DFT results

ScPdPt₆(113) slab in P4/mmm / DFT-r2SCAN / surface formation energy 1.82 J/m²
Pd3Cu13 in Amm2, (100) surface / DFT-r2SCAN / surface formation energy 1.71 J/m²
TiVO3 in R-3, (0001) surface / DFT-r2SCAN / surface formation energy 1.55 J/m²
Er2Al in Pnma, (103) surface / DFT-r2SCAN / surface formation energy 1.29 J/m²
copper chromium selenophosphate(001) slab in C2 / r2SCAN+rVV10 / surface formation energy 0.15 J/m²
Ca₇Sc₁₆VSe₃₂(001) slab in C2/m / DFT-r2SCAN (remark: may be polar) / surface formation energy 0.58 J/m²
Tb₂Zn₂Ga₃(101) slab in Cmcm / DFT-r2SCAN / surface formation energy 1.29 J/m²
LiCuTa₂O₆(022̄1) slab in R3 / DFT-r2SCAN / surface formation energy 1.09 J/m²